DFT results

Cu10Zn8InSn (space group I4/mmm) | TM (remark: doubtful: it includes the strain energy of another functional's geometry) | Cu₅Zn₄In–Cu₅Zn₄Sn mixing energy (P4/mmm endmembers as reference) -1.604 meV atom⁻¹